DFT results

We ran r2SCAN on monoclinic Sc2Ir2GaAl3 (Cm, monoclinic) and found that its avg. Bader vol. (Sc) is 11.4 Å³, its avg. Bader vol. (Ir) is 33.1 Å³, its avg. Bader vol. (Ga) is 17.8 Å³ and its avg. Bader vol. (Al) is 10.0 Å³.